The (10-10) surface of La2Ir (P-3m1) (14.6 Å film) was studied in MGGAC, where its work function φ equals 2.54 eV.